First-principles data

Calculations on Na4CdP2 [R-3m] with r2SCAN yield an energy liberated on incorporation of O2 of 8.55 eV per molecule and a relative mass taken up as O2 in the first step of 24.0 %. With r2SCAN+rVV10, we obtain for Na2PtTe2 [Cmc2_1] (remark: the crystal is unstable) an energy liberated on incorporation of O2 of 4.74 eV per molecule. With r2SCAN, we obtain for chalcopyrite CdSnP2 [I-42d] an energy liberated on incorporation of O2 of 6.38 eV per molecule and a relative mass taken up as O2 in the first step of 38.2 %.